{"compound": "interstitial O near SiO2 on the (0001) and (000-1) faces of 4H-SiC", "system": "0.6 Å into the amorphous SiO2 from interface 2, the C face, (000-1), of 4H-SiC against SiO2, bonded to 1 C + 2 Si at charge +2, bonded to 2 Si at charge -2", "method": "HSE06 hybrid DFT", "remark": "one site in one model", "net spin moment of the cell at charge +1 [μ_B]": 1, "nearest-neighbour distance of the O atom (O–C), q = +1 [angstrom]": 1.297, "intrinsic atomic orbital charge, O atom, q = +1 [e]": -0.50, "largest Hirshfeld atomic magnetic moment, on C, in charge state +1 [μ_B]": 0.23}